compound & symmetry & system & theory & result \\
\hline
MgAgCu2 & - & (100) film, about 10 Å thick ({110} on the underlying tetragonal axes), with Au for the outermost Ag & GGA-PBEsol & mean NN distance 2.634 Å; distance between the outermost atomic planes 8.028 Å; distance from a substituent to the closest unsubstituted atom of the slab 2.654 Å \\
ZrTe3 & P21/m & 2D slab, 2-layer & r²SCAN+D3(BJ) & mean NN distance 2.887 Å; distance between the outermost atomic planes 16.92 Å; mean interlayer d-spacing 10.11 Å \\
CaLaO4 & Cm & (010) slab, film 4.0 angstroms in thickness & GGA-PBEsol & mean NN distance 1.921 Å; film thickness (nucleus to nucleus) 2.138 Å; min. internuclear distance 1.366 Å \\
Sc3Rh2Pt & P4/mmm & (110) slab, film 9.1 angstroms in thickness & r²SCAN & mean NN distance 2.716 Å; film thickness (nucleus to nucleus) 7.006 Å; min. internuclear distance 2.611 Å \\